First-principles data

* BiAlSe₃ (bismuth aluminum selenide) (#40): an optimally tuned hybrid with spin-orbit coupling theoretical band-gap energy 1.8 eV
* Li₂ZnSiTeSe₃ (#31): r2SCAN+rVV10 E_f -0.8 eV per atom
* GaVO₄ (gallium vanadium oxide) (#148): HSE06 theoretical band-gap energy 4.4 eV
* Zr₅In₇Ga₅Sn₃ intermetallic (#22): r2SCAN theoretical band-gap energy 0.0 eV
* Pd₄Cu₃Al₉ intermetallic (#164): r2SCAN density 6.03 g cm⁻³, energy above the lowest-energy combination of other phases 18 meV atom⁻¹, cohesive energy E_c 4.35 eV per atom, Fermi-level density of states 0.26 per eV per atom
* CeAl₄ intermetallic (#139): PBEsol E_f -0.2 eV per atom; vs measured: CeAl4 (phase not stated): formation enthalpy -39 kcal/mol (298 K)
* BaTa2Se4 (Pbcm): r2SCAN E_f -1.3 eV per atom
* Os₄ZnAl₆Si (osmium zinc aluminum silicide) (#5): r2SCAN modulus of rigidity 124 GPa, E 311 GPa
* Ca3Y2Si3O12 (I41/acd): an estimate of Ce³⁺'s light (r2SCAN+U ΔSCF and a learned potential's force constants, scaled to measurement) est. Ce(III) 5d-to-4f transition energy in emission 2.08 eV
* Ba₁₅GdMnSc₁₅O₄₀ (#1), (111) face: r2SCAN surface formation energy 1.1 J m-2
* WPt₂ intermetallic (#63): r2SCAN E_f -0.3 eV per atom
* Mg₂Sn₃O₈ (magnesium tin oxide) (#212), ion: Mn2+: r2SCAN+U, scaled to measurement r²SCAN+U emission energy E_em of Mn²⁺ 2.47 eV
* HfTiO4 (C2/m): HSE06 theoretical band-gap energy 4.2 eV; vs measured: HfTiO4 (orthorhombic, Pbcn): optical gap 3.42 eV (nanostructure, nanocrystalline sputtered film, allowed indirect transition, optical transmission)
* TaNiPt (Ama2): r2SCAN compression modulus 250 GPa
* Ca₅Te₃ (calcium telluride) (#139), compare: mixture: LDA LDA equilibrium volume 33.83 Å^3/atom, E_form calculated within the LDA -1.190 eV per atom, maximum local magnetic moment (LDA) 0.00 Bohr magnetons
* BaSc5Au6Ge5Sb (Cm): a learned potential, on a structure that the potential relaxed and DFT didn't volume of the MLFF-optimized structure without DFT optimization 19.94 Å^3/atom, ΔE_f with both energy and relaxation from an ML potential instead of DFT -0.663 eV per atom, machine-learned force field energy above the hull of competing phases (MLFF-optimised geometry, not optimised by DFT) 134 meV atom⁻¹
* Cu₂InO₄ (copper indium oxide) (#88), (112) face: r2SCAN+U+rVV10 (remark: may be polar) surface formation energy 1.7 J m-2
* Ca₂MnMoO₆ (calcium manganese molybdenum oxide) (#14): r2SCAN+U compression modulus 142 GPa
* NiPd4Pt8Al (P4/mbm): r2SCAN density 16.63 g cm⁻³, energy above the lowest-energy combination of other phases 26 meV atom⁻¹, cohesive energy E_c 5.25 eV per atom, Fermi-level density of states 1.01 per eV per atom
* Ti6ZnSb (Pm-3): r2SCAN+rVV10 density 5.85 g cm⁻³, energy above the lowest-energy combination of other phases 26 meV atom⁻¹, cohesive energy E_c 4.52 eV per atom, Fermi-level density of states 0.94 per eV per atom
* NaIr5Zn2Al2As (P4/nmm): r2SCAN compression modulus 123 GPa
* Cs₂InBTe₅ (#1): r2SCAN+rVV10 Wulff area fraction of the main facet family 25 %
* Cu(NO₃)₂ (#36): r2SCAN+U E_f -0.5 eV per atom; vs measured: Cu(NO3)2 (phase not stated): formation enthalpy -0.349 eV/atom (298 K)
* Ag₈Al₇MoF₃₂ (silver aluminum molybdenum fluoride) (#2): r2SCAN density 5.04 g cm⁻³, energy above the lowest-energy combination of other phases 56 meV atom⁻¹, cohesive energy E_c 4.56 eV per atom